At the SCAN+rVV10 level, the (11-20) face of hexagonal HLuTe (space group P-6m2) (9.6 Å film) (remark: doubtful: it includes the strain energy of another functional's geometry) shows a surface energy of 0.95 J/m².